We ran r²SCAN+rVV10 on Si(110) with top-site H termination (one H per top Si atom) and 9.6 Br per nm² substituted for H (cell area 1.25 nm²) (remark: a rebuilt layer, which a real surface needn't reach; this method missed its lab check on level shifts) and found that its ΔE_vac vs. the unmodified surface (referenced to the potential deep in the slab) is 1.00 eV.
We ran DFT-HSE06 on O vacancy in the vicinity of the a-InGaZn4O7/a-HfO2 interface (1.0 Å from interface 1 on the amorphous HfO2 side) (remark: one site in one model; shallow levels aren't counted; the defect moves or rebonds away from this site; a lower structure may be missing) and found that its stable charge state across the a-InGaZn4O7 band gap is 2 e.